Simulation summary

Q: What does r2SCAN meta-GGA give for the (110) surface of HfTiFeIr in F-43m (8.8 Å film) (remark: doubtful)?
A: The density of states within about 0.2 eV of the Fermi level is 0.590 states/eV per atom, the spin polarisation near the Fermi level is -20.09 % and the largest spin moment on one atom is 1.878 μB.

Q: What does r2SCAN meta-GGA give for CuNdSi in P6$_3$/mmc?
A: The density of states within about 0.2 eV of the Fermi level is 0.404 states/eV per atom, the spin polarisation near the Fermi level is 67.65 % and the largest spin moment on one atom is 3.091 μB.

Q: What does HSE12s give for a (110) surface slab of NbPd$_2$ (around 9 Å in thickness)?
A: The density of states within about 0.2 eV of the Fermi level is 0.563 states/eV per atom.

Q: What does r2SCAN meta-GGA give for the (111) face of Pb$_3$Yb in Pm$\bar{3}$m (slab thickness = 8.3 Å) (remark: doubtful)?
A: The density of states within about 0.2 eV of the Fermi level is 0.781 states/eV per atom.